Computed values

Crystal  Space group  Case  Theory  Result
SrIn5O8  F-43m  -  MACE-MPA-0 (machine-learned potential)  min. optical phonon freq. at Γ (imag. as negative) 88.23 cm⁻¹
Au₂PtTi₃  P4/mmm  -  HSE06  calculated band gap 0.00 eV
germanium carbide (GeC)  P3m1  at 4 GPa  HSE06  (V − V0)/V0 -1.938 %
Pt₂Nb  Fd3̄m  -  r2SCAN-L  enthalpy of formation -0.24 eV/atom